NaCl-type TmAs(110), 6.1 Å film by PBEsol => calculated electronic band gap 0.00 eV
ordered CdSe0.25S0.5Te0.25 (Cm, monoclinic) by r²SCAN => calculated electronic band gap 0.87 eV
Ag2GaAlTe4 (Fmm2) by PBEsol (remark: doubtful: the gap is so narrow that the bands may be crossed or inverted) => calculated electronic band gap 0.07 eV
Hf4TiC5, (100) film, about 7 Å thick ({310} on the underlying cubic axes), with Ge for the outermost C by SOGGA => calculated electronic band gap 0.00 eV
HfIrCuAl (F-43m), (110) surface, 8.8 Å film by r²SCAN => calculated electronic band gap 0.00 eV
CsI2 (C2/m) by HSE06 => calculated electronic band gap 2.50 eV
Ti3Ru2Pt (P4/mmm, tetragonal) by HISS => calculated electronic band gap 0.00 eV
KLiMgO2(110) (C2/m, monoclinic), 9.5 Å film by r²SCAN+D4 => calculated electronic band gap 2.43 eV
Mg2HgZn2Se5 (I-4m2), (100) surface, 8.3 Å film by PBEsol => calculated electronic band gap 1.39 eV
Sr3SSe2(11-20) (P-3m1, trigonal), 10.8 Å film by HISS => calculated electronic band gap 2.94 eV
Mo4InGeC2(11-20) (P-6m2, hexagonal), 7.8 Å film by HSE06 => calculated electronic band gap 0.00 eV
MoVPt2Se8 (P2, monoclinic), nanosheet, 1 layer by PBEsol+DMFT (remark: doubtful: the cells may differ in a second way, such as a distortion that only some of them made, so their differences needn't come from the stated change) => calculated electronic band gap 0.00 eV
Pd2NiGe4(11-20) (R-3m, rhombohedral), 9.6 Å film by HSE06 => calculated electronic band gap 0.00 eV
ordered W1.5Mo1.5Al(10-10) (R32, rhombohedral), 6.0 Å film by HSE06 => calculated electronic band gap 0.00 eV
RuCoGa2(110) (Fm-3m, cubic), 8.3 Å film by HSE06 => calculated electronic band gap 0.00 eV
B5PAs2Sb2 (Imm2, orthorhombic) by HSE06 => calculated electronic band gap 1.06 eV